DFT results

| Compound | System | Theory | Remark | Initial-state O 1s binding energy relative to the average for oxygen in the defect-free film [eV] |
|---|---|---|---|---|
| amorphous InGaZnO₄ | O atom (neighbours Ga at 1.83 Å (which has 4 O), In at 2.11 Å (6 O), In at 2.18 Å (6 O), In at 2.27 Å (6 O)), defect-free, quenched sample 5 | DFT (r2SCAN) | not checked against measurements; a learned potential made the glass | 0.20 |